Simulation summary

Calculations on an isolated slab with 10 metal-atom layers built from bulk P21/c HfO2 in the (-101) orientation (zero adsorbate coverage) with r²SCAN+rVV10 (remark: not checked against measurements) yield a mean nearest-neighbor cation–anion distance in cation layer 1 from the surface (two-face average) of 2.064 Å, a mean nearest-neighbor cation–anion distance in cation layer 2 from the surface (two-face average) of 2.122 Å, a mean nearest-neighbor cation–anion distance in cation layer 3 from the surface (two-face average) of 2.130 Å, a mean nearest-neighbor cation–anion distance in cation layer 4 from the surface (two-face average) of 2.126 Å and a mean nearest-neighbor cation–anion distance in cation layer 5 from the surface (two-face average) of 2.126 Å.

Calculations on a Pca2_1 Hf0.5Zr0.5O2 (110) slab in vacuum (8 cation layers) (bare slab strained biaxially to -3%, with c as the polar axis and Hf planes alternating with Zr planes) with r²SCAN+rVV10 (remark: not checked against measurements; it may have no barrier to the lower form; only metastable) yield a mean nearest-neighbor cation–anion distance in cation layer 1 from the surface (two-face average) of 2.054 Å, a mean nearest-neighbor cation–anion distance in cation layer 2 from the surface (two-face average) of 2.108 Å, a mean nearest-neighbor cation–anion distance in cation layer 3 from the surface (two-face average) of 2.114 Å and a mean nearest-neighbor cation–anion distance in cation layer 4 from the surface (two-face average) of 2.115 Å.

Calculations on a free-standing (001) film of 6 cation layers cut from tetragonal (P42/nmc) ZrO2 (indexed on a 3.6 × 3.6 × 5.2 Å cell, with 1 H2O taken up on each face per 26 Å² cell) with r²SCAN+rVV10 (remark: not checked against measurements; the film left that phase as it relaxed, and what it became depends on the search) yield a mean nearest-neighbor cation–anion distance in cation layer 1 from the surface (two-face average) of 2.119 Å, a mean nearest-neighbor cation–anion distance in cation layer 2 from the surface (two-face average) of 2.141 Å and a mean nearest-neighbor cation–anion distance in cation layer 3 from the surface (two-face average) of 2.146 Å.